r²SCAN run on low-density a-InGaZnO4 (ρ = 4.75 g/cm³), Ga atom (bonded to 4 O; 3.26 Å from the defect) at interstitial H (charge -1; as a hydroxyl; nearest metals In at 2.5 Å, Zn at 2.5 Å, In at 2.8 Å, Ga at 2.9 Å and In at 3.0 Å) (remark: not checked against measurements; a learned potential made the glass; metals trap two of the electrons, and in HSE06 such forms are almost never as stable as charge +1; without the cell's charged background, about 0.2 eV higher per unit of positive charge; with the core hole its sign may differ) finished: initial-state chemical shift of the Ga 1s binding energy from its mean in the defect-free film = -0.09 eV, defect-induced initial-state shift in the Ga 1s binding energy of the same atom = -0.15 eV